Computed values

[DFT (LDA)] monoclinic AsP2Sb3 (Cm) (remark: doubtful: it includes the strain energy of another functional's geometry): energy of mixing from AsP5 and AsSb5 in the Cm structure = 31.75 meV/atom